Computed values

When Cd3Te2S (P3m1) is calculated with r²SCAN+rVV10, the bulk modulus B0 is 47 GPa.